Simulation summary

crystal & symmetry & method & result \\
\hline
La$_2$Se$_3$ & No. 164 & r²SCAN & atomic volume 30.4 Å³ per atom \\
Y$_4$N$_3$ & No. 221 & r²SCAN & atomic volume 16.8 Å³ per atom \\
BiCaNa$_2$H & No. 123 & HSE06 & theoretical electronic band gap 0.89 eV \\
GaI & No. 63 & HSE06 & theoretical electronic band gap 2.09 eV \\
Hg$_5$Tl$_2$Te$_6$ & No. 15 & r²SCAN & theoretical electronic band gap 1.43 eV \\
TaLuO$_4$ & No. 4 & r2SCANh & magnetization M 0.00 μB/atom \\
BiTh2ON & Cccm & r2SCANh & theoretical electronic band gap 1.08 eV \\
BaCaTm$_2$O$_5$ & Cmcm, orthorhombic & PBE & atomic volume 15.3 Å³ per atom \\
La4O4(SO4)S & C2 & r²SCAN & atomic volume 17.1 Å³ per atom \\
Li2Ga2Se3S & Pc & PBE & magnetization M 0.00 μB/atom \\
Mn(BF4)F & I-4 & r2SCAN+U+rVV10 & density ρ 3.26 g cm⁻³ \\
CsLi2P & Pmmn & r²SCAN & magnetization M 0.00 μB/atom \\